{"formula": "Se₃S", "sg": "P3₁21", "case": "temperature: 600, bands: hse06, carriers: holes, doping: 19", "xc": "AMSET without the carriers' screening of phonons (r2SCAN's bands fitted to HSE06's, with spin-orbit coupling)", "polar optical phonon scattering rate of holes in the pure crystal at 600 K [per ps]": 44.1, "AMSET-predicted Seebeck coefficient α at n_h = 10¹⁹ cm⁻³ and T = 600 K [μV K⁻¹]": 476}